Simulation summary

| Crystal | Space group | Case | Functional | Remark | Result |
|---|---|---|---|---|---|
| W2SeS3 | P-6m2 | S vacancy, site 2g at 0 0 0.31 | r²SCAN+rVV10 with HSE06 band edges | - | emission width at 300 K (hole capture at charge -1) 0.17 eV |
| Heusler YPd$_{2}$Bi | - | (100) surface, outermost layer 2 Pd, subsurface YBi | DFT (r2SCAN) | - | work function 4.24 eV |
| bixbyite In$_{2}$O$_{3}$ | Ia$\bar{3}$ | Si substitutional on In complexed with a C substitutional on O | hybrid DFT (HSE06) | C_O–Si_In(+5) has rearranged away from the named sites; C_O–Si_In(+5) may not be converged; C_O–Si_In(+4) has rearranged away from the named sites | transition level above valence band (+5/+4) 1.92 eV; transition level below conduction band (+5/+4) 0.68 eV |
| MgCd$_{2}$Se$_{2}$S | Cmc2$_{1}$ | (110) surface, outermost layer CdSe, subsurface CdSe, from the bulk band edges | r²SCAN+rVV10 | - | electron affinity 4.40 eV |